{"formula": "Ba2LaPaS6", "sg": "P2_1/c, #14", "xc": "r2SCAN+rVV10", "electrons per atom (filled shells, Ba 5p)": 6.0, "band centre from the valence band top (filled shells, Ba 5p) [eV]": -11.74, "electrons per atom (filled shells, La 5d)": 1.8, "electrons per atom (filled shells, La 4f)": 0.2, "band centre from the valence band top (filled shells, La 4f) [eV]": -0.87, "electrons per atom (filled shells, Pa 6d)": 2.8}